formula  symmetry  case  theory  remark  result
monoclinic hafnium oxide  P2_1/c  (Y_Hf + Cu_i) complex, ground-state structure at each charge state q  HSE06 hybrid DFT  not checked against measurements  Ω_rel at q = 0 11.2 Å^3; rate of change of formation energy with (001) in-plane biaxial tensile strain at charge 0 -251 meV/%; slope of defect formation energy vs. axial tensile strain, uniaxial stress in the [100] direction, q = 0 -79 meV/%
diamond cubic silicon  Fd-3m  (S_Si + Se_Si) complex, ground-state structure at each charge state q  DD-r2SCAN  -  relaxation volume of the defect with charge +1, electron chemical potential at the VBM 5.0 Å^3; ΔV_rel (q = +1, EF = EC) 2.2 Å^3; linear strain dependence of the formation energy under in-plane biaxial tension on (001), defect charge +1, Fermi level pinned at the valence band edge -39 meV/%; strain derivative of the defect formation energy for uniaxial stress along [110] (tensile strain positive), charge state +1, EF at the VBM, minimum over defect orientations -60 meV/%; max ∂E_form/∂ε for [110] uniaxial stress, tension positive, maximum taken over orientations, charge state q = +1, εF = VBM 24 meV/%
vanadium disilicide  P6_222  point defect O_i, another low-energy site, O with 2 Si and 2 V neighbors, 1.66 Å from the nearest ideal Si lattice position  r2SCAN meta-GGA  rough, from a coarse k-mesh  defect relaxation volume 10.7 Å^3
zincblende indium phosphide  F-43m  point defect Bi_In, ground-state structure at each charge state q  HSE06 hybrid DFT  -  relaxation volume of the defect with charge +2, electron chemical potential at the VBM 11.8 Å^3; ΔV_rel (q = +2, EF = EC) 40.1 Å^3; linear strain dependence of the formation energy under in-plane biaxial tension on (001), defect charge +2, Fermi level pinned at the valence band edge -47 meV/%; ∂E_form/∂ε for [110] uniaxial loading with free lateral relaxation, tensile strain positive, charge +2, Fermi energy at the VBM -23 meV/%
monoclinic ZrO2  P21/c  Ge on Zr's site next to Sr on Zr's site, in its lowest form at each charge  DD-r2SCAN  the pair may not be bound; not checked against measurements  relaxation volume of the defect with charge -4, electron chemical potential at the VBM 27.1 Å^3; ΔV_rel (q = -4, EF = EC) 25.9 Å^3; linear strain dependence of the formation energy under in-plane biaxial tension on (001), defect charge -4, Fermi level pinned at the valence band edge -520 meV/%; ∂E_form/∂ε for [100] uniaxial loading with free lateral relaxation, tensile strain positive, charge -4, Fermi energy at the VBM -296 meV/%
lithium aluminide  Fd-3m  (N_i + V_Li) complex, in a hole beside the vacant site  r2SCAN meta-GGA  -  relaxation volume in a 256-site supercell 8.2 Å^3; d_min(defect–Al) 1.81 angstrom; offset of the N atom from the centre of the vacant lattice site 2.84 angstrom
4H-silicon carbide  -  (Cl_C + N_C) complex, ground-state structure at each charge state q  r2SCAN meta-GGA  not checked against measurements  relaxation volume of the defect with charge +2, electron chemical potential at the VBM 11.9 Å^3; ΔV_rel (q = +2, EF = EC) 12.6 Å^3; linear strain dependence of the formation energy under in-plane biaxial tension on (001), defect charge +2, Fermi level pinned at the valence band edge -384 meV/%; strain derivative of the defect formation energy for uniaxial stress along [100] (tensile strain positive), charge state +2, EF at the VBM, minimum over defect orientations -289 meV/%; max ∂E_form/∂ε for [100] uniaxial stress, tension positive, maximum taken over orientations, charge state q = +2, εF = VBM -71 meV/%
rutile germanium dioxide  -  (Sb_Ge + V_O) complex, ground-state structure at each charge state q  r2SCAN meta-GGA  the pair may not be bound; not checked against measurements  relaxation volume of the defect with charge +3, electron chemical potential at the VBM 10.9 Å^3; ΔV_rel (q = +3, EF = EC) 35.6 Å^3; linear strain dependence of the formation energy under in-plane biaxial tension on (001), defect charge +3, Fermi level pinned at the valence band edge -159 meV/%; ∂E_form/∂ε for [100] uniaxial loading with free lateral relaxation, tensile strain positive, charge +3, Fermi energy at the VBM -42 meV/%
bixbyite indium oxide  -  point defect Ni_i, in the lowest-energy configuration along its migration path  HSE06 hybrid DFT  not checked against measurements  relaxation volume of the defect with charge +2, electron chemical potential at the VBM 6.7 Å^3; ΔV_rel (q = +2, EF = EC) 18.5 Å^3
nickel  Fm-3m  (Ge_Ni + V_Ni) complex, in the lowest-energy configuration along its migration path  RPBE  this method missed its lab check  defect relaxation volume -1.8 Å^3
wurtzite zinc oxide  -  (F_O + Sn_Zn) complex, ground-state structure at each charge state q  HSE06 hybrid DFT  not checked against measurements  relaxation volume of the defect with charge +1, electron chemical potential at the VBM 12.3 Å^3; ΔV_rel (q = +1, EF = EC) 14.9 Å^3; linear strain dependence of the formation energy under in-plane biaxial tension on (001), defect charge +1, Fermi level pinned at the valence band edge -157 meV/%; strain derivative of the defect formation energy for uniaxial stress along [100] (tensile strain positive), charge state +1, EF at the VBM, minimum over defect orientations -56 meV/%; max ∂E_form/∂ε for [100] uniaxial stress, tension positive, maximum taken over orientations, charge state q = +1, εF = VBM -20 meV/%
bixbyite yttrium oxide  -  (Ge_Y + Hf_Y) complex, ground-state structure at each charge state q  r2SCAN meta-GGA  not checked against measurements  relaxation volume of the defect with charge -1, electron chemical potential at the VBM 0.1 Å^3; ΔV_rel (q = -1, EF = EC) -4.3 Å^3
α-quartz silica  -  (Ge_Si + F_i) complex, ground-state structure at each charge state q  r2SCAN meta-GGA  not checked against measurements  Ω_rel at q = 0 13.5 Å^3
wurtzite aluminum nitride  P6_3mc  (Li_Al + Mg_Al) complex, ground-state structure at each charge state q  HSE06 hybrid DFT  not checked against measurements  relaxation volume of the defect with charge -1, electron chemical potential at the VBM 9.2 Å^3; ΔV_rel (q = -1, EF = EC) 2.2 Å^3; linear strain dependence of the formation energy under in-plane biaxial tension on (001), defect charge -1, Fermi level pinned at the valence band edge -341 meV/%; strain derivative of the defect formation energy for uniaxial stress along [100] (tensile strain positive), charge state -1, EF at the VBM, minimum over defect orientations -144 meV/%; max ∂E_form/∂ε for [100] uniaxial stress, tension positive, maximum taken over orientations, charge state q = -1, εF = VBM -110 meV/%
wurtzite gallium nitride  P6_3mc  (F_N + Fe_Ga) complex, ground-state structure at each charge state q  HSE06 hybrid DFT  not checked against measurements  relaxation volume of the defect with charge +2, electron chemical potential at the VBM 7.5 Å^3; ΔV_rel (q = +2, EF = EC) 19.7 Å^3; linear strain dependence of the formation energy under in-plane biaxial tension on (001), defect charge +2, Fermi level pinned at the valence band edge -203 meV/%; strain derivative of the defect formation energy for uniaxial stress along [100] (tensile strain positive), charge state +2, EF at the VBM, minimum over defect orientations -70 meV/%; max ∂E_form/∂ε for [100] uniaxial stress, tension positive, maximum taken over orientations, charge state q = +2, εF = VBM -66 meV/%
sapphire (alumina)  -  (C_Al + Y_Al) complex, ground-state structure at each charge state q  HSE06 hybrid DFT  not checked against measurements  relaxation volume of the defect with charge -1, electron chemical potential at the VBM 15.4 Å^3; ΔV_rel (q = -1, EF = EC) 7.2 Å^3; linear strain dependence of the formation energy under in-plane biaxial tension on (001), defect charge -1, Fermi level pinned at the valence band edge -378 meV/%; strain derivative of the defect formation energy for uniaxial stress along [100] (tensile strain positive), charge state -1, EF at the VBM, minimum over defect orientations -182 meV/%; max ∂E_form/∂ε for [100] uniaxial stress, tension positive, maximum taken over orientations, charge state q = -1, εF = VBM -75 meV/%
HZO  Pc  (La_Zr + Y_Zr) complex, ordered alloy, ground-state structure in each charge state  DD-r2SCAN  the pair may not be bound; not checked against measurements  relaxation volume of the defect with charge -2, electron chemical potential at the VBM 21.4 Å^3; ΔV_rel (q = -2, EF = EC) 17.1 Å^3; linear strain dependence of the formation energy under in-plane biaxial tension on (001), defect charge -2, Fermi level pinned at the valence band edge -376 meV/%; ∂E_form/∂ε for [100] uniaxial loading with free lateral relaxation, tensile strain positive, charge -2, Fermi energy at the VBM -51 meV/%
tetragonal rutile tin dioxide  -  (In_Sn + In_Sn) complex, ground-state structure at each charge state q  DD-r2SCAN  not checked against measurements  Ω_rel at q = 0 10.4 Å^3
ruthenium dioxide  P4_2/mnm  P at a vacancy trap on the Ru sublattice, P coordinated by 6 O  r2SCAN meta-GGA  run without spin, though r2SCAN would give the crystal moments; rough, from a coarse k-mesh  defect relaxation volume -9.5 Å^3
hafnon (hafnium silicate)  -  (F_O + Si_Hf) complex, ground-state structure at each charge state q  HSE06 hybrid DFT  not checked against measurements  relaxation volume of the defect with charge -1, electron chemical potential at the VBM 9.0 Å^3; ΔV_rel (q = -1, EF = EC) 5.0 Å^3; linear strain dependence of the formation energy under in-plane biaxial tension on (001), defect charge -1, Fermi level pinned at the valence band edge -141 meV/%; strain derivative of the defect formation energy for uniaxial stress along [100] (tensile strain positive), charge state -1, EF at the VBM, minimum over defect orientations -74 meV/%; max ∂E_form/∂ε for [100] uniaxial stress, tension positive, maximum taken over orientations, charge state q = -1, εF = VBM -60 meV/%
zincblende zinc selenide  -  (N_Se + V_Se) complex, ground-state structure at each charge state q  HSE06 hybrid DFT  not checked against measurements  relaxation volume of the defect with charge +1, electron chemical potential at the VBM -9.2 Å^3; ΔV_rel (q = +1, EF = EC) 2.3 Å^3; biaxial strain coefficient of the defect formation energy ((001) plane, tensile positive), lowest value over all orientations, charge state +1, Fermi energy at the valence-band edge 7 meV/%; maximum dE_f/dε over defect orientations for biaxial tensile strain in the (001) plane, q = +1, EF at the VBM 42 meV/%; strain derivative of the defect formation energy for uniaxial stress along [110] (tensile strain positive), charge state +1, EF at the VBM, minimum over defect orientations -12 meV/%; max ∂E_form/∂ε for [110] uniaxial stress, tension positive, maximum taken over orientations, charge state q = +1, εF = VBM 22 meV/%
B1 magnesium oxide  -  (Al_Mg + Na_Mg) complex, ground-state structure at each charge state q  HSE06 hybrid DFT  not checked against measurements  Ω_rel at q = 0 0.6 Å^3; minimum dE_f/dε over defect orientations for biaxial tensile strain in the (001) plane, charge state 0 -11 meV/%; biaxial strain coefficient of the defect formation energy ((001) plane, tensile positive), highest value over all orientations, charge state 0 -4 meV/%; strain derivative of the defect formation energy for uniaxial stress along [110] (tensile strain positive), charge state 0, minimum over defect orientations -14 meV/%; highest slope of formation energy vs. tensile strain among defect orientations, uniaxial stress along [110], charge 0 10 meV/%
zincblende gallium phosphide  -  (N_P + V_Ga) complex, ground-state structure at each charge state q  DD-r2SCAN  not checked against measurements  relaxation volume of the defect with charge -2, electron chemical potential at the VBM -23.0 Å^3; ΔV_rel (q = -2, EF = EC) -17.3 Å^3; biaxial strain coefficient of the defect formation energy ((001) plane, tensile positive), lowest value over all orientations, charge state -2, Fermi energy at the valence-band edge 123 meV/%; maximum dE_f/dε over defect orientations for biaxial tensile strain in the (001) plane, q = -2, EF at the VBM 162 meV/%; strain derivative of the defect formation energy for uniaxial stress along [110] (tensile strain positive), charge state -2, EF at the VBM, minimum over defect orientations 34 meV/%; max ∂E_form/∂ε for [110] uniaxial stress, tension positive, maximum taken over orientations, charge state q = -2, εF = VBM 125 meV/%
Ti2CN  I4_1/amd  Cl at a vacancy trap on the Ti sublattice, Cl surrounded by 5 Ti, 4 C and 5 N, host C sublattice locally displaced  r2SCAN meta-GGA  rough, from a coarse k-mesh  defect relaxation volume 9.5 Å^3